DFT results

the Cl-doped (11-22)[1-100] symmetric tilt GB in hcp Ru (one solute atom per 0.95 nm²) was studied in r²SCAN (remark: not checked against measurements; the host has moments that may be an artifact), where its surface segregation energy from a substitutional site in bulk Ru, solute left at its as-cleaved site (negative if bound) equals -5.79 eV.

silver at the coincidence interface joining Ru(0001) to β-Si3N4(0001) (one solute atom per 1.58 nm², matched at 25:3 surface cells, rotated by 30°, Si3N4 strained by 2.6% and 2.6%) was studied in r²SCAN (remark: not checked against measurements; an idealized interface, with no sites tried inside the Si3N4; may not be fully relaxed), where its surface segregation energy E_seg^surf relative to substitution in bulk Ru, solute on the Ru fracture surface (negative if bound) equals -1.92 eV.

Within r²SCAN, W at the coincidence interface of Ru(0001) with Ti-terminated TiN(111) (one solute atom per 1.01 nm², matched at 16:13 surface cells, rotated by 13.9°, TiN strained by 0.3% and 0.3%) (remark: not checked against measurements; an idealized interface, with no sites tried inside the TiN; the conductor would break within itself first) is found to have an E_seg,FS (solute, bulk Ru substitutional site to TiN fracture surface, negative if bound) of 3.07 eV.